Simulation summary

a-InZnO (In:Zn = 1:5), Zn atom (bonded to 4 O; 2.66 Å from the defect) at interstitial H (charge -1; as H on metal; nearest metals In at 1.8 Å, Zn at 2.7 Å, In at 2.8 Å, Zn at 2.9 Å and Zn at 2.9 Å) by r2SCAN (remark: such values missed their lab check; a learned potential made the glass; usually not the lowest form at this charge; includes a lasting rearrangement of the glass) => ⁶⁷Zn quadrupole coupling C_Q (eQV_zz/h) -20.9 MHz, quadrupolar asymmetry parameter ηQ 0.48